Relaxed structures from a DFT study of Sn at the Σ7 (0001) twist grain boundary in hcp Ru

They can include metastable forms and reference structures, such as a clean host or a free molecule. Learned potentials proposed many of the starting structures, and made any amorphous part.

A periodic cell (Ru251Sn), relaxed in r2SCAN with the first 42 atoms held:
252
Lattice="12.3917 0 0 -6.1959 10.7316 0 0 0 25.8435" pbc="T T T"
Ru 8.261 0 1.094
Ru 2.065 3.577 1.094
Ru -4.131 7.154 1.094
Ru 5.596 0.525 1.155
Ru 2.943 1.006 1.155
Ru 0.365 1.547 1.186
Ru 10.049 2.046 1.155
Ru 7.354 2.487 1.186
Ru 4.674 3.119 1.186
Ru -0.6 4.102 1.155
Ru 9.139 4.584 1.155
Ru 6.561 5.124 1.186
Ru 3.853 5.623 1.155
Ru 1.158 6.065 1.186
Ru -1.523 6.697 1.186
Ru 5.596 7.679 1.155
Ru 2.943 8.161 1.155
Ru 0.365 8.702 1.186
Ru -2.343 9.2 1.155
Ru -5.039 9.642 1.186
Ru 4.674 10.274 1.186
Ru 4.131 0 24.749
Ru 6.796 0.525 24.688
Ru 9.449 1.006 24.688
Ru -0.365 1.547 24.658
Ru 2.343 2.046 24.688
Ru 5.038 2.487 24.658
Ru 7.718 3.119 24.658
Ru -2.065 3.577 24.749
Ru 0.6 4.102 24.688
Ru 3.253 4.584 24.688
Ru 5.831 5.124 24.658
Ru 8.539 5.623 24.688
Ru -1.158 6.065 24.658
Ru 1.522 6.697 24.658
Ru 4.131 7.154 24.749
Ru 6.796 7.679 24.688
Ru -2.943 8.161 24.688
Ru -0.365 8.702 24.658
Ru 2.343 9.2 24.688
Ru 5.038 9.642 24.658
Ru -4.674 10.274 24.658
Ru 1.485 7.652 3.25
Ru 1.484 0.492 3.26
Ru 11.218 1.038 3.25
Ru 8.563 1.527 3.255
Ru 5.883 2.043 3.25
Ru 3.235 2.553 3.255
Ru 0.592 3.076 3.254
Ru 10.322 3.578 3.293
Ru 7.681 4.072 3.253
Ru 5.027 4.617 3.26
Ru 2.367 5.104 3.255
Ru -0.317 5.623 3.26
Ru -2.961 6.13 3.256
Ru 6.788 6.653 3.256
Ru 4.132 7.158 3.293
Ru -1.172 8.195 3.254
Ru -3.829 8.681 3.256
Ru 5.881 9.198 3.254
Ru 3.235 9.707 3.254
Ru 0.591 10.231 3.255
Ru -2.065 10.729 3.293
Ru 8.261 0 5.364
Ru 5.606 0.508 5.379
Ru 2.952 1.011 5.365
Ru 0.296 1.521 5.373
Ru 10.028 2.046 5.378
Ru 7.375 2.548 5.389
Ru 4.731 3.074 5.373
Ru 2.065 3.577 5.383
Ru -0.601 4.092 5.365
Ru 9.147 4.6 5.378
Ru 6.496 5.111 5.392
Ru 3.845 5.629 5.365
Ru 1.169 6.137 5.373
Ru -1.479 6.647 5.392
Ru -4.131 7.155 5.365
Ru 5.606 7.665 5.378
Ru 2.953 8.178 5.378
Ru 0.301 8.69 5.389
Ru -2.361 9.199 5.379
Ru -5.018 9.705 5.392
Ru 4.715 10.225 5.389
Ru 1.476 0.506 7.533
Ru 11.21 1.025 7.524
Ru 8.56 1.533 7.544
Ru 5.898 2.044 7.524
Ru 3.272 2.532 7.464
Ru 0.555 3.055 7.464
Ru 7.672 4.084 7.529
Ru 5.018 4.605 7.533
Ru 2.366 5.146 7.463
Ru -0.303 5.622 7.532
Ru -2.957 6.134 7.54
Ru 6.787 6.647 7.541
Ru 1.477 7.665 7.524
Ru -1.178 8.181 7.529
Ru -3.835 8.683 7.541
Ru 5.894 9.199 7.529
Ru 3.242 9.706 7.543
Ru 0.587 10.225 7.543
Ru 10.321 3.581 7.554
Ru 4.134 7.157 7.553
Ru -2.067 10.727 7.553
Ru 8.26 0 9.622
Sn 2.064 3.578 9.647
Ru -4.131 7.154 9.626
Ru 5.601 0.504 9.667
Ru 2.962 0.977 9.678
Ru 0.287 1.491 9.673
Ru 10.026 2.051 9.666
Ru 7.357 2.534 9.67
Ru 4.76 3.081 9.673
Ru -0.636 4.1 9.678
Ru 9.164 4.6 9.669
Ru 6.514 5.115 9.666
Ru 3.867 5.655 9.678
Ru 1.146 6.16 9.673
Ru -1.492 6.662 9.667
Ru 5.596 7.65 9.669
Ru 2.958 8.177 9.667
Ru 0.322 8.682 9.67
Ru -2.37 9.214 9.669
Ru -5.025 9.686 9.666
Ru 4.711 10.247 9.67
Ru 1.518 0.436 11.748
Ru 11.222 1.081 11.743
Ru 5.844 2.026 11.743
Ru 7.715 4.035 11.737
Ru 5.057 4.675 11.749
Ru -0.383 5.622 11.749
Ru 1.519 7.627 11.742
Ru -1.158 8.243 11.737
Ru 5.831 9.187 11.737
Ru 8.538 1.531 11.769
Ru 10.321 3.583 11.841
Ru -2.944 6.151 11.773
Ru 6.797 6.629 11.773
Ru 4.137 7.155 11.841
Ru -3.857 8.684 11.773
Ru 3.252 9.727 11.769
Ru 0.599 10.207 11.768
Ru -2.069 10.726 11.841
Ru 3.27 2.547 11.861
Ru 0.569 3.048 11.861
Ru 2.353 5.137 11.86
Ru 8.261 0 14.022
Ru 2.065 3.577 14.014
Ru -4.131 7.154 14.02
Ru 10.872 0.457 14.117
Ru 1.161 1.093 14.117
Ru 3.865 1.525 14.098
Ru 6.559 2.03 14.117
Ru 9.135 2.569 14.086
Ru -0.611 3.043 14.098
Ru 4.668 4.035 14.117
Ru 7.352 4.662 14.113
Ru -2.346 5.108 14.088
Ru 0.367 5.6 14.117
Ru 2.942 6.16 14.098
Ru 5.599 6.629 14.088
Ru -1.519 7.611 14.113
Ru 1.156 8.24 14.117
Ru 3.855 8.689 14.086
Ru 6.56 9.185 14.112
Ru -3.252 9.721 14.087
Ru -0.597 10.201 14.086
Ru 6.788 0.5 16.184
Ru 9.433 1.025 16.184
Ru -0.312 1.533 16.188
Ru 2.371 2.051 16.195
Ru 5.026 2.539 16.187
Ru 7.68 3.082 16.183
Ru 10.319 3.578 16.23
Ru 0.592 4.075 16.195
Ru 3.235 4.604 16.195
Ru 5.882 5.112 16.184
Ru 8.563 5.627 16.185
Ru -1.171 6.114 16.183
Ru 1.485 6.658 16.187
Ru 4.137 7.16 16.23
Ru 6.789 7.657 16.185
Ru -2.958 8.177 16.185
Ru -0.313 8.686 16.183
Ru 2.369 9.204 16.184
Ru 5.027 9.693 16.183
Ru -4.708 10.235 16.183
Ru -2.062 10.723 16.23
Ru 8.261 -0.001 18.291
Ru 10.912 0.504 18.319
Ru 1.178 1.025 18.322
Ru 3.835 1.528 18.311
Ru 6.498 2.042 18.319
Ru 9.148 2.553 18.309
Ru -0.594 3.067 18.311
Ru 2.065 3.576 18.295
Ru 4.718 4.083 18.323
Ru 7.372 4.604 18.32
Ru -2.363 5.108 18.31
Ru 0.3 5.62 18.322
Ru 2.954 6.133 18.31
Ru 5.606 6.644 18.311
Ru -4.131 7.153 18.292
Ru -1.479 7.658 18.32
Ru 1.177 8.182 18.319
Ru 3.834 8.686 18.31
Ru 6.498 9.197 18.32
Ru -3.244 9.707 18.31
Ru -0.59 10.221 18.31
Ru 4.131 -0.001 20.484
Ru 6.787 0.509 20.467
Ru 9.439 1.022 20.468
Ru -0.301 1.532 20.455
Ru 2.363 2.045 20.468
Ru 5.019 2.549 20.455
Ru 7.675 3.071 20.456
Ru 10.326 3.576 20.484
Ru 0.591 4.085 20.468
Ru 3.243 4.6 20.468
Ru 5.895 5.11 20.457
Ru 8.557 5.623 20.467
Ru -1.177 6.127 20.457
Ru 1.479 6.649 20.455
Ru 4.131 7.155 20.484
Ru 6.788 7.664 20.467
Ru -2.952 8.176 20.468
Ru -0.301 8.687 20.456
Ru 2.362 9.2 20.467
Ru 5.02 9.704 20.456
Ru -4.717 10.225 20.457
Ru 8.261 -0.001 22.549
Ru 2.065 3.576 22.548
Ru -4.131 7.154 22.548
Ru 10.905 0.494 22.59
Ru 1.17 1.039 22.591
Ru 3.826 1.526 22.59
Ru 6.51 2.042 22.59
Ru 9.154 2.55 22.59
Ru -0.592 3.076 22.59
Ru 4.709 4.071 22.591
Ru 7.366 4.615 22.592
Ru -2.369 5.103 22.59
Ru 0.314 5.619 22.591
Ru 2.959 6.128 22.591
Ru 5.604 6.653 22.59
Ru -1.486 7.648 22.591
Ru 1.17 8.193 22.59
Ru 3.827 8.681 22.59
Ru 6.51 9.197 22.591
Ru -3.237 9.705 22.59
Ru -0.592 10.229 22.59

A periodic cell (Ru251Sn), relaxed in r2SCAN with the first 42 atoms held:
252
Lattice="12.3917 0 0 -6.1959 10.7316 0 0 0 25.8435" pbc="T T T"
Ru 8.261 0 1.094
Ru 2.065 3.577 1.094
Ru -4.131 7.154 1.094
Ru 5.596 0.525 1.155
Ru 2.943 1.006 1.155
Ru 0.365 1.547 1.186
Ru 10.049 2.046 1.155
Ru 7.354 2.487 1.186
Ru 4.674 3.119 1.186
Ru -0.6 4.102 1.155
Ru 9.139 4.584 1.155
Ru 6.561 5.124 1.186
Ru 3.853 5.623 1.155
Ru 1.158 6.065 1.186
Ru -1.523 6.697 1.186
Ru 5.596 7.679 1.155
Ru 2.943 8.161 1.155
Ru 0.365 8.702 1.186
Ru -2.343 9.2 1.155
Ru -5.039 9.642 1.186
Ru 4.674 10.274 1.186
Ru 4.131 0 24.749
Ru 6.796 0.525 24.688
Ru 9.449 1.006 24.688
Ru -0.365 1.547 24.658
Ru 2.343 2.046 24.688
Ru 5.038 2.487 24.658
Ru 7.718 3.119 24.658
Ru -2.065 3.577 24.749
Ru 0.6 4.102 24.688
Ru 3.253 4.584 24.688
Ru 5.831 5.124 24.658
Ru 8.539 5.623 24.688
Ru -1.158 6.065 24.658
Ru 1.522 6.697 24.658
Ru 4.131 7.154 24.749
Ru 6.796 7.679 24.688
Ru -2.943 8.161 24.688
Ru -0.365 8.702 24.658
Ru 2.343 9.2 24.688
Ru 5.038 9.642 24.658
Ru -4.674 10.274 24.658
Ru 5.88 2.044 3.249
Ru 5.024 4.619 3.249
Ru -1.168 8.197 3.249
Ru 4.131 0.001 3.297
Ru 1.487 0.496 3.253
Ru 11.223 1.039 3.251
Ru 8.566 1.528 3.261
Ru 3.237 2.552 3.253
Ru 0.594 3.077 3.251
Ru -2.066 3.579 3.298
Ru 7.683 4.073 3.256
Ru 2.369 5.106 3.254
Ru -0.312 5.623 3.259
Ru -2.96 6.128 3.256
Ru 6.787 6.654 3.259
Ru 4.131 7.157 3.298
Ru 1.488 7.65 3.253
Ru -3.828 8.685 3.252
Ru 5.882 9.199 3.253
Ru 3.237 9.706 3.255
Ru 0.593 10.231 3.254
Ru 8.265 0.003 5.364
Ru 5.607 0.509 5.376
Ru 2.956 1.025 5.379
Ru 0.307 1.534 5.392
Ru 10.034 2.038 5.372
Ru 7.371 2.54 5.376
Ru 4.719 3.073 5.39
Ru 2.071 3.579 5.36
Ru -0.578 4.09 5.367
Ru 9.153 4.601 5.396
Ru 6.492 5.116 5.379
Ru 3.837 5.625 5.378
Ru 1.18 6.128 5.39
Ru -1.466 6.66 5.373
Ru -4.133 7.164 5.355
Ru 5.61 7.664 5.381
Ru 2.957 8.178 5.38
Ru 0.306 8.691 5.388
Ru -2.359 9.204 5.381
Ru -5.017 9.708 5.389
Ru 4.722 10.226 5.389
Ru 1.481 0.511 7.531
Ru 11.221 1.025 7.52
Ru 8.559 1.53 7.533
Ru 5.894 2.044 7.521
Ru 3.249 2.56 7.543
Ru 0.601 3.073 7.53
Ru -2.044 3.565 7.486
Ru 7.655 4.076 7.47
Ru 5.018 4.611 7.525
Ru 2.366 5.113 7.539
Ru -0.296 5.627 7.521
Ru -2.944 6.163 7.473
Ru 6.789 6.647 7.54
Ru 1.484 7.665 7.526
Ru -1.17 8.192 7.52
Ru -3.835 8.696 7.534
Ru 5.898 9.201 7.529
Ru 3.246 9.71 7.537
Ru 0.596 10.226 7.537
Ru 4.134 0.003 7.558
Ru 4.134 7.159 7.558
Ru 2.061 3.58 9.623
Ru -4.145 7.201 9.633
Ru 2.071 10.73 9.62
Ru 5.612 0.514 9.667
Ru 2.964 1.032 9.664
Ru 0.317 1.544 9.665
Ru 10.04 2.009 9.664
Ru 7.345 2.499 9.67
Ru 4.719 3.087 9.67
Ru -0.54 4.084 9.665
Sn 9.16 4.616 9.735
Ru 6.48 5.125 9.674
Ru 3.844 5.627 9.667
Ru 1.18 6.122 9.663
Ru -1.441 6.7 9.661
Ru 5.608 7.661 9.666
Ru 2.966 8.185 9.665
Ru 0.315 8.692 9.666
Ru -2.365 9.209 9.669
Ru -5.015 9.696 9.669
Ru 4.714 10.25 9.67
Ru 1.524 0.48 11.735
Ru 11.245 1.084 11.741
Ru 5.827 2.029 11.74
Ru 5.036 4.678 11.746
Ru -0.348 5.624 11.732
Ru 1.53 7.62 11.736
Ru -1.147 8.262 11.731
Ru 5.836 9.188 11.74
Ru 4.132 0.005 11.83
Ru 8.558 1.529 11.763
Ru 3.26 2.577 11.769
Ru 0.596 3.064 11.774
Ru 2.344 5.116 11.767
Ru 6.801 6.642 11.766
Ru 4.135 7.158 11.832
Ru -3.864 8.704 11.777
Ru 3.258 9.725 11.77
Ru 0.607 10.214 11.771
Ru -2.005 3.541 11.946
Ru 7.649 3.984 11.878
Ru -2.906 6.262 11.898
Ru 2.064 3.571 14.024
Ru 8.252 7.163 14.048
Ru 2.061 10.72 14.02
Ru 10.861 0.45 14.116
Ru 1.153 1.073 14.118
Ru 3.845 1.528 14.081
Ru 6.555 2.027 14.118
Ru 9.125 2.559 14.091
Ru -0.596 3.032 14.09
Ru 4.672 4.029 14.117
Ru -2.343 5.097 14.089
Ru 0.354 5.599 14.111
Ru 2.937 6.143 14.08
Ru 5.586 6.616 14.084
Ru -1.54 7.592 14.11
Ru 1.147 8.235 14.111
Ru 3.847 8.682 14.083
Ru 6.554 9.175 14.116
Ru -3.252 9.723 14.088
Ru -0.605 10.2 14.083
Ru 7.346 4.675 14.157
Ru 6.783 0.495 16.183
Ru 9.427 1.02 16.187
Ru -0.318 1.523 16.19
Ru 2.363 2.045 16.183
Ru 5.021 2.533 16.183
Ru 7.677 3.08 16.194
Ru 10.322 3.565 16.242
Ru 0.586 4.072 16.185
Ru 3.231 4.598 16.183
Ru 5.869 5.111 16.2
Ru 8.564 5.627 16.204
Ru -1.175 6.106 16.185
Ru 1.479 6.655 16.179
Ru 4.125 7.15 16.226
Ru 6.776 7.65 16.195
Ru -2.962 8.177 16.189
Ru -0.318 8.683 16.185
Ru 2.362 9.199 16.181
Ru 5.019 9.688 16.185
Ru -4.714 10.229 16.184
Ru -2.067 10.727 16.225
Ru 10.907 0.499 18.326
Ru 1.174 1.022 18.319
Ru 3.829 1.526 18.307
Ru 6.492 2.038 18.32
Ru 9.143 2.547 18.314
Ru -0.592 3.061 18.313
Ru 2.061 3.573 18.291
Ru 4.71 4.077 18.322
Ru 7.366 4.601 18.329
Ru -2.363 5.102 18.317
Ru 0.299 5.616 18.325
Ru 2.947 6.127 18.306
Ru 5.597 6.643 18.316
Ru 8.256 7.154 18.297
Ru -1.482 7.655 18.32
Ru 1.172 8.177 18.318
Ru 3.828 8.681 18.308
Ru 6.492 9.195 18.322
Ru -3.246 9.706 18.311
Ru -0.595 10.218 18.308
Ru 2.06 10.726 18.292
Ru 6.784 0.506 20.467
Ru 9.436 1.019 20.468
Ru -0.303 1.529 20.456
Ru 2.36 2.044 20.467
Ru 5.016 2.547 20.456
Ru 7.671 3.068 20.456
Ru 10.324 3.574 20.486
Ru 0.59 4.083 20.466
Ru 3.24 4.597 20.468
Ru 5.89 5.108 20.458
Ru 8.556 5.622 20.467
Ru -1.178 6.124 20.455
Ru 1.477 6.647 20.456
Ru 4.126 7.152 20.484
Ru 6.784 7.662 20.469
Ru -2.955 8.175 20.468
Ru -0.304 8.686 20.457
Ru 2.359 9.197 20.467
Ru 5.016 9.7 20.459
Ru -4.719 10.223 20.457
Ru -2.067 10.729 20.483
Ru 2.063 3.575 22.549
Ru 8.26 7.152 22.548
Ru 2.063 10.729 22.549
Ru 10.904 0.493 22.592
Ru 1.169 1.038 22.591
Ru 3.825 1.525 22.59
Ru 6.509 2.041 22.592
Ru 9.153 2.549 22.589
Ru -0.593 3.074 22.589
Ru 4.708 4.069 22.591
Ru 7.365 4.615 22.592
Ru -2.37 5.103 22.589
Ru 0.313 5.619 22.592
Ru 2.957 6.127 22.59
Ru 5.602 6.651 22.59
Ru -1.487 7.647 22.591
Ru 1.169 8.192 22.591
Ru 3.825 8.679 22.591
Ru 6.508 9.197 22.591
Ru -3.238 9.704 22.591
Ru -0.593 10.229 22.59

A periodic cell (Ru251Sn), relaxed in r2SCAN with the first 42 atoms held:
252
Lattice="12.3917 0 0 -6.1959 10.7316 0 0 0 25.8435" pbc="T T T"
Ru 8.261 0 1.094
Ru 2.065 3.577 1.094
Ru -4.131 7.154 1.094
Ru 5.596 0.525 1.155
Ru 2.943 1.006 1.155
Ru 0.365 1.547 1.186
Ru 10.049 2.046 1.155
Ru 7.354 2.487 1.186
Ru 4.674 3.119 1.186
Ru -0.6 4.102 1.155
Ru 9.139 4.584 1.155
Ru 6.561 5.124 1.186
Ru 3.853 5.623 1.155
Ru 1.158 6.065 1.186
Ru -1.523 6.697 1.186
Ru 5.596 7.679 1.155
Ru 2.943 8.161 1.155
Ru 0.365 8.702 1.186
Ru -2.343 9.2 1.155
Ru -5.039 9.642 1.186
Ru 4.674 10.274 1.186
Ru 4.131 0 24.749
Ru 6.796 0.525 24.688
Ru 9.449 1.006 24.688
Ru -0.365 1.547 24.658
Ru 2.343 2.046 24.688
Ru 5.038 2.487 24.658
Ru 7.718 3.119 24.658
Ru -2.065 3.577 24.749
Ru 0.6 4.102 24.688
Ru 3.253 4.584 24.688
Ru 5.831 5.124 24.658
Ru 8.539 5.623 24.688
Ru -1.158 6.065 24.658
Ru 1.522 6.697 24.658
Ru 4.131 7.154 24.749
Ru 6.796 7.679 24.688
Ru -2.943 8.161 24.688
Ru -0.365 8.702 24.658
Ru 2.343 9.2 24.688
Ru 5.038 9.642 24.658
Ru -4.674 10.274 24.658
Ru 4.133 0.007 3.301
Ru 1.485 0.498 3.251
Ru 11.222 1.046 3.253
Ru 8.567 1.535 3.251
Ru 5.882 2.051 3.255
Ru 3.236 2.558 3.256
Ru 0.59 3.083 3.252
Ru -2.064 3.585 3.297
Ru 7.684 4.079 3.257
Ru 5.025 4.623 3.255
Ru 2.368 5.112 3.259
Ru -0.314 5.628 3.254
Ru -2.958 6.135 3.256
Ru 6.79 6.662 3.251
Ru 4.13 7.163 3.294
Ru 1.486 7.655 3.254
Ru -1.17 8.2 3.255
Ru -3.826 8.688 3.255
Ru 5.882 9.205 3.253
Ru 3.236 9.713 3.255
Ru 0.593 10.234 3.252
Ru 8.266 0.012 5.363
Ru 5.61 0.512 5.369
Ru 2.951 1.025 5.37
Ru 0.303 1.545 5.392
Ru 10.035 2.059 5.378
Ru 7.386 2.564 5.378
Ru 4.719 3.083 5.401
Ru 2.059 3.595 5.354
Ru -0.59 4.099 5.378
Ru 9.151 4.611 5.38
Ru 6.513 5.131 5.377
Ru 3.829 5.645 5.367
Ru 1.18 6.137 5.392
Ru -1.475 6.662 5.391
Ru -4.126 7.169 5.362
Ru 5.607 7.678 5.38
Ru 2.956 8.192 5.378
Ru 0.306 8.699 5.391
Ru -2.357 9.214 5.381
Ru -5.017 9.713 5.39
Ru 4.72 10.24 5.39
Ru 1.479 0.523 7.523
Ru 11.22 1.05 7.532
Ru 8.564 1.555 7.537
Ru 5.92 2.045 7.464
Ru 3.218 2.562 7.473
Ru 0.588 3.091 7.535
Ru 7.679 4.103 7.527
Ru 5.027 4.656 7.46
Ru 2.367 5.131 7.54
Ru -0.298 5.643 7.528
Ru -2.945 6.153 7.536
Ru 6.795 6.67 7.535
Ru 1.483 7.68 7.53
Ru -1.172 8.201 7.529
Ru -3.827 8.708 7.539
Ru 5.897 9.218 7.531
Ru 3.245 9.733 7.542
Ru 0.593 10.241 7.539
Ru 4.137 0.017 7.557
Ru -2.063 3.599 7.558
Ru 4.131 7.177 7.554
Ru 8.263 0.028 9.624
Ru 2.029 3.617 9.631
Ru -4.123 7.18 9.618
Ru 5.621 0.488 9.684
Ru 2.943 1.006 9.664
Ru 0.321 1.561 9.671
Ru 10.018 2.074 9.669
Ru 7.412 2.567 9.68
Sn 4.72 3.131 9.688
Ru -0.579 4.104 9.669
Ru 9.168 4.634 9.661
Ru 6.557 5.175 9.681
Ru 3.813 5.695 9.691
Ru 1.176 6.142 9.668
Ru -1.477 6.686 9.667
Ru 5.609 7.686 9.666
Ru 2.975 8.209 9.664
Ru 0.32 8.726 9.671
Ru -2.356 9.226 9.668
Ru -5.014 9.731 9.665
Ru 4.715 10.269 9.664
Ru 1.521 0.488 11.743
Ru 11.237 1.123 11.742
Ru 7.74 4.082 11.736
Ru -0.349 5.643 11.742
Ru 1.529 7.651 11.732
Ru -1.147 8.272 11.745
Ru 5.841 9.228 11.734
Ru 4.13 0.016 11.841
Ru 8.549 1.558 11.771
Ru 0.596 3.088 11.77
Ru -2.06 3.603 11.833
Ru 2.331 5.135 11.773
Ru -2.927 6.183 11.775
Ru 6.827 6.693 11.758
Ru 4.133 7.204 11.834
Ru -3.836 8.722 11.766
Ru 3.263 9.768 11.775
Ru 0.604 10.229 11.778
Ru 5.841 2.062 11.858
Ru 3.216 2.586 11.87
Ru 5.101 4.829 11.882
Ru 2.049 3.557 14.031
Ru 8.268 7.129 14.025
Ru 2.062 10.708 14.023
Ru 10.864 0.426 14.108
Ru 1.152 1.052 14.122
Ru 3.853 1.482 14.112
Ru 6.571 1.98 14.148
Ru 9.134 2.548 14.09
Ru -0.616 3.021 14.082
Ru 4.625 3.949 14.103
Ru 7.347 4.616 14.119
Ru -2.36 5.087 14.083
Ru 0.355 5.572 14.123
Ru 2.934 6.124 14.095
Ru 5.57 6.588 14.053
Ru -1.53 7.579 14.11
Ru 1.152 8.203 14.115
Ru 3.843 8.666 14.083
Ru 6.548 9.147 14.113
Ru -3.26 9.69 14.092
Ru -0.611 10.174 14.091
Ru 6.783 0.462 16.202
Ru 9.428 1 16.184
Ru -0.321 1.508 16.185
Ru 2.359 2.026 16.193
Ru 5.022 2.507 16.202
Ru 7.68 3.059 16.194
Ru 10.322 3.552 16.226
Ru 0.579 4.052 16.196
Ru 3.233 4.574 16.183
Ru 5.871 5.08 16.181
Ru 8.552 5.603 16.183
Ru -1.178 6.09 16.184
Ru 1.479 6.632 16.186
Ru 4.131 7.126 16.217
Ru 6.779 7.625 16.182
Ru -2.964 8.152 16.184
Ru -0.319 8.659 16.189
Ru 2.362 9.179 16.183
Ru 5.02 9.666 16.18
Ru -4.717 10.207 16.18
Ru -2.07 10.7 16.238
Ru 10.908 0.484 18.318
Ru 1.171 1.005 18.32
Ru 3.828 1.508 18.314
Ru 6.495 2.021 18.327
Ru 9.146 2.533 18.311
Ru -0.597 3.046 18.311
Ru 2.06 3.559 18.294
Ru 4.712 4.062 18.323
Ru 7.366 4.586 18.323
Ru -2.369 5.088 18.306
Ru 0.296 5.6 18.321
Ru 2.949 6.113 18.313
Ru 5.6 6.623 18.306
Ru 8.255 7.134 18.293
Ru -1.484 7.638 18.32
Ru 1.173 8.161 18.321
Ru 3.83 8.663 18.305
Ru 6.492 9.175 18.316
Ru -3.25 9.687 18.312
Ru -0.596 10.197 18.317
Ru 2.064 10.709 18.295
Ru 6.786 0.495 20.468
Ru 9.437 1.01 20.468
Ru -0.305 1.52 20.456
Ru 2.358 2.033 20.467
Ru 5.015 2.537 20.458
Ru 7.674 3.06 20.454
Ru 10.324 3.565 20.484
Ru 0.588 4.073 20.467
Ru 3.24 4.587 20.466
Ru 5.891 5.097 20.459
Ru 8.555 5.611 20.466
Ru -1.181 6.114 20.457
Ru 1.476 6.636 20.455
Ru 4.128 7.141 20.481
Ru 6.784 7.651 20.466
Ru -2.956 8.164 20.468
Ru -0.304 8.673 20.458
Ru 2.36 9.187 20.467
Ru 5.017 9.691 20.455
Ru -4.721 10.213 20.456
Ru -2.068 10.718 20.485
Ru 2.063 3.571 22.548
Ru 8.259 7.147 22.549
Ru 2.064 10.724 22.549
Ru 10.904 0.487 22.591
Ru 1.169 1.032 22.592
Ru 3.825 1.519 22.59
Ru 6.509 2.036 22.591
Ru 9.153 2.544 22.591
Ru -0.594 3.07 22.59
Ru 4.708 4.066 22.59
Ru 7.365 4.61 22.592
Ru -2.371 5.097 22.59
Ru 0.312 5.614 22.591
Ru 2.957 6.121 22.591
Ru 5.602 6.647 22.587
Ru -1.488 7.642 22.592
Ru 1.169 8.186 22.591
Ru 3.826 8.674 22.59
Ru 6.508 9.191 22.591
Ru -3.239 9.698 22.591
Ru -0.593 10.224 22.59
